PBEsol on r2SCAN+rVV10 geometries run on unsupported (100) nanosheet comprising 6 cationic layers of m-HfO2 (P21/c), clean film held at +1.5% biaxial lattice strain (remark: not checked against measurements) finished: surface formation energy (mean of both faces, relative to the equally strained crystal) = 1.76 J/m², energy above the unstrained bulk P21/c phase = 530.2 meV per cation, ΔE_bulk of the parent crystal at the same strain vs. the strain-free m-phase (P21/c) = 17.3 meV per cation, absolute vacuum-level difference between the two surfaces = 0.00 eV
PBEsol on r2SCAN+rVV10 geometries run on unsupported (110) nanosheet comprising 8 cationic layers of m-ZrO2 (P21/c), HCl uptake: 3 per 39 Å² per face (remark: not checked against measurements) finished: surface formation energy (mean of both faces, relative to the crystal and free HCl at 0 K) = -0.32 J/m², ΔE vs. bulk m-phase (P21/c) and free HCl at 0 K = -95.5 meV per cation, total-energy change on adsorption per HCl added to the pristine slab (negative if stabilizing) = -1.355 eV
LDA on r2SCAN+rVV10 geometries run on freestanding (100)-oriented Hf0.5Zr0.5O2 thin film 6 cation layers thick, cut from the ferroelectric orthorhombic Pca2_1 phase, polarization along the c axis, alternating Hf/Zr layers, coverage of 1 H2O per 26 Å² on each surface (remark: the same calculation in r2SCAN+rVV10 missed its lab check) finished: surface formation energy (mean of both faces, relative to the crystal and free H2O at 0 K) = 0.29 J/m², total-energy change on adsorption per H2O added to the pristine slab (negative if stabilizing) = -2.436 eV
r2SCAN on r2SCAN+rVV10 geometries run on freestanding Ga2O3 membrane with (010) faces and 10 cation layers, taken from the β polymorph (C2/m), indices based on a 12.2 × 3.0 × 5.8 Å unit cell, -2% in-plane biaxial strain, no adsorbates (remark: not checked against measurements) finished: surface formation energy (mean of both faces, relative to the equally strained crystal) = 1.73 J/m², energy relative to the bulk β (C2/m) phase without strain = 389.2 meV per cation, energy of the equally strained crystal that it was cut from relative to the bulk β (C2/m) phase without strain = 31.2 meV per cation, absolute vacuum-level difference between the two surfaces = 0.00 eV